DFT results

Calculations on the reaction Si(OH)(OtBu)3 → C12H27O4Si* + H* (by O-H scission, opening one of the surface's Si-O bonds; Si(OH)(OtBu)3 = tris(tert-butoxy)(hydroxy)silane) on methylated a-SiO2 slab modeling SiOCH, bearing 2.8 Si-CH3 groups and 1.4 OH groups per nm² (1.45 nm² cell, gas at 10 Pa) with transition-state theory on HSE06-D3(BJ)//r2SCAN+rVV10 (remark: r2SCAN+rVV10 missed its lab check on sticking probabilities; a lower path may exist; one patch of a glass that a learned potential made; the slab may have a lower form; with estimated vibrations) yield a log10(k/s⁻¹) from the adsorbed state at 250 °C of -2.3.